Task: estimate the RPBE//rev-vdW-DF2 result for SiH₄ adsorbed on the Si-terminated CoSi₂(111) surface precovered with 16.1 Si atoms/nm² (slab cell with a surface area of 1.12 nm²) (remark: the same calculation in rev-vdW-DF2 missed its lab check on clean surfaces).
Answer: ΔE_ads (negative for stable adsorption) 0.11 eV and weakening of adsorption relative to the clean surface (positive if weaker) 0.01 eV

Q: What does LDA on r2SCAN+rVV10 geometries give for a free-standing (110) film of 12 cation layers cut from anatase (I41/amd) TiO2 (with 1 H2O taken up on each face per 25 Å² cell) (remark: not checked against measurements; these methods wrongly put other TiO2 phases below rutile)?
A: The E − E(bulk P42/mnm rutile + free H₂O) at 0 K is 35.1 meV per cation and the total energy of the uncleaved crystal relative to that of bulk rutile (space group P42/mnm) is -35.8 meV per cation.

Task: estimate the PBEsol on r2SCAN geometries result for As replacing P at the coherent twin interface with (111) twin plane in InP in F4̄3m (rotational twin, charge state 0) (remark: not checked against measurements).
Answer: segregation energy at the site closest to the fault plane (negative = bound) -0.002 eV

Task: estimate the optB88-vdW//rev-vdW-DF2 result for the reaction CH3C(O)CHCHCHC* + O* → CH3C(O)CHCCHC* + OH* on Ru(0001) (remark: the same calculation in rev-vdW-DF2 missed its lab check).
Answer: activation barrier with respect to the separately adsorbed reactants 1.67 eV

Task: estimate the HISS result for a substitutional fluorine impurity (F_O) in low-density (4.75 g cm⁻³) amorphous InGaZnO₄ (O site originally coordinated by Ga (1.80 Å) and two Zn (1.91, 2.10 Å), E_F at the CBM, referenced to ½F₂ and ½O₂) (remark: a learned potential made the glass; not checked against measurements; one site in one model).
Answer: charged-state formation energy (q = +1) -0.30 eV and charged-state formation energy (q = -1) 0.26 eV

Task: estimate the HSE06 on r2SCAN geometries result for a Zn atom (bonded to 4 O; 3.03 Å from the defect) (the lower in coupling of 2 such) at interstitial H (charge -1; as H on metal; nearest metals Ga at 1.6 Å, Zn at 2.6 Å, Zn at 2.9 Å, Zn at 3.0 Å and Zn at 3.0 Å) in amorphous indium gallium zinc oxide with an atomic ratio of In:Ga:Zn = 1:1:4 (remark: such values missed their lab check; a learned potential made the glass; usually not the lowest form at this charge).
Answer: ⁶⁷Zn NMR quadrupolar coupling parameter C_Q -19.1 MHz

Task: estimate the CCSD(T)//ωB97X-D3(BJ) result for the electron-attachment-induced cleavage of vapor-phase BClI into neutral BCl and the atomic iodine anion (remark: not checked against measurements).
Answer: thermodynamic threshold energy at 0 K -1.24 eV

Q: What does harmonic transition-state theory on rev-vdW-DF2 give for H loss from CH₃NH₂* to give CH₂NH₂* and H* on the N-terminated (101̄1) facet of epsilon-TaN (remark: this method missed its lab check on barriers)?
A: The base-10 logarithm of the forward reaction rate constant in s⁻¹ at 200 °C is 4.1, the base-10 logarithm of the forward reaction rate constant in s⁻¹ at 300 °C is 5.5, the base-10 logarithm of the forward reaction rate constant in s⁻¹ at 400 °C is 6.6, the log10(k_rev/s⁻¹) at 300 °C, per site at unit coverages is -0.7 and the log10 of the reaction probability per gas-surface collision at 300 °C is 0.0.